First-principles data

Compound, Functional, Remark, Thermochemical threshold energy at 0 K [eV]
gas-phase dissociative ionization e⁻ + Ru(PMe3) → Ru⁺ + PMe3 + 2 e⁻, r²SCAN-D4//ωB97X-D3(BJ), not checked against measurements; an atom's spin-orbit lowering may be too small, 9.06